Q: What does r²SCAN+rVV10 on r²SCAN geometries give for cleavage along a (0001) plane doped with Pb at Ru sites in hexagonal ruthenium metal (Ru) in P63/mmc (3.95 Pb atoms/nm² (1 per 4 primitive surface cells), charge-neutral supercell, cleaved between atomic layers 2.13 Å apart) (remark: not checked against measurements; r2SCAN probably overstates the clean faces' magnetism)?
A: The rigid ΔW_sep per Pb atom (doped minus pure crystal) is -2.62 eV, the critical stress σc for rigid cleavage, estimated at the r²SCAN peak-stress opening is 31.8 GPa and the relative change in cohesive strength vs. the pure crystal (estimated at the r2SCAN peak-stress separation) is -24.4 %.